DFT results

- KTl (Cmce), neutral K vacancy (next to 4 K and 6 Tl), 24-atom cell: r²SCAN net magnetic moment of the simulation cell (spin only) 1 Bohr magnetons, maximum spin magnetic moment on a single atom 0.056 Bohr magnetons